Calculated properties

We ran RPBE ΔSCF on r2SCAN+rVV10 geometries on a surface W atom (bonded to 10 W, and to 2 C and Ru of the adsorbate; 0.1 Å below the adsorbate-free surface's top heavy atom; one of 2 alike) beside intact adsorbed tricarbonyl(1,3-cyclohexadiene)ruthenium on uncovered (110) face of tungsten (surface coverage 0.88 nm⁻²) (remark: its lab check passed, but had no case like this; partly dissociated, with a bond stretched by over 18%) and found that its BE(W 4f7/2) relative to the Fermi edge with single-line experimental calibration is 31.20 eV and its ΔEB(W 4f7/2) relative to the substrate line is -0.20 eV. We ran r2SCAN ΔSCF on a W atom (bonded to 1 H at 1.86 Å and 10 W at 2.69 to 3.28 Å; bonded to the added H; 3.1 Å into the electrode from the electrode's outer plane that the polarization points towards) at interstitial H (3.1 Å into the electrode from the electrode's outer plane that the polarization points away from) in a stack of W(001)/orthorhombic Hf0.5Zr0.5O2/W(001) stack with 6.0 extra O atoms per nm² (remark: atoms' shifts narrowly missed their lab check; one small model of the interface; the stack has a lower, rebuilt form) and found that its W 4f7/2 CEBE (zero at EF, scale calibrated to one measured line) is 31.11 eV and its W 4f CLS vs. the average BE in the defect-free electrode interior is 0.13 eV. When a W atom (in a molecule with no bond to the surface; bonded to 6 C) of intact adsorbed W(CO)6 on OH-terminated amorphous Al2O3 (7.2 OH nm⁻²) (surface coverage 0.90 nm⁻²) is calculated with HSE06 ΔSCF on r2SCAN+rVV10 geometries (remark: its lab check passed, but had no case like this; one small patch, and a learned potential made the glass; the surface is metastable, as it has a lower form; its calibration, in a metal, may not carry over; a bond of the surface opens; less sure for a transition metal in a compound), the W 4f7/2 core ionization energy (relative to the vacuum level of the surface with no adsorbate, calibrated using one experimental peak) is 36.92 eV. When a W atom (bonded to 4 N, and to O of the surface) of intact adsorbed W(NtBu)2(NMe2)2 on hydroxyl-covered monoclinic HfO2(-111) with OH densities of 2.3 nm⁻² (terminal) and 2.3 nm⁻² (bridging) (surface coverage 0.57 nm⁻²) is calculated with r2SCAN ΔSCF on r2SCAN+rVV10 geometries (remark: its lab check passed, but had no case like this; its calibration, in a metal, may not carry over; at best metastable, as a reacted form is lower; less sure for a transition metal in a compound), the W 4f7/2 core ionization energy (relative to the vacuum level of the surface with no adsorbate, calibrated using one experimental peak) is 38.49 eV. When a W atom (in F4W; bonded to 4 F, and to N and 2 Ti of the surface) of the adsorbed product of the step WF5* → WF4* + F* (earlier: WF6 dissociates at its bond to F) on bare TiN (100) substrate (surface coverage 0.86 nm⁻²) is calculated with RPBE ΔSCF on r2SCAN+rVV10 geometries (remark: its lab check passed, but had no case like this; its calibration, in a metal, may not carry over; the product may have lower forms; less sure for a transition metal in a compound), the BE(W 4f7/2) relative to the Fermi edge with single-line experimental calibration is 32.23 eV. When a W atom (in F5W; bonded to 5 F, and to Ir of the surface) of the adsorbed product of the step WF6 → WF5* + F* on uncovered (111) face of iridium (surface coverage 0.98 nm⁻²) is calculated with r2SCAN ΔSCF on r2SCAN+rVV10 geometries (remark: its lab check passed, but had no case like this; its calibration, in a metal, may not carry over; the product may have lower forms; less sure for a transition metal in a compound), the BE(W 4f7/2) relative to the Fermi edge with single-line experimental calibration is 34.24 eV. We ran PBEsol ΔSCF on r2SCAN+rVV10 geometries on a W atom (in Cl3W; bonded to 3 Cl, and to 2 Si and 2 Ti of the surface) of reacted WCl6 (split into Cl3W (on Si and Ti) and 3 × Cl (on Ti)) on TiSi2(001) (Strukturbericht C54, clean surface) (surface coverage 0.64 nm⁻²) (remark: its lab check passed, but had no case like this; the thin slab distorts; the surface is metastable, as it has a lower form; its calibration, in a metal, may not carry over; other products may be lower; less sure for a transition metal in a compound) and found that its BE(W 4f7/2) relative to the Fermi edge with single-line experimental calibration is 31.38 eV.